Calculated properties

According to r²SCAN+rVV10, the (001) surface of GaAl(NH3)Se3 [P21] has an ionization energy of 3.27 eV. At the r²SCAN+rVV10 level, a (0 1 0)-oriented orthorhombic Li5MgSbSe2 surface [Imm2] shows an ionization energy of 3.85 eV.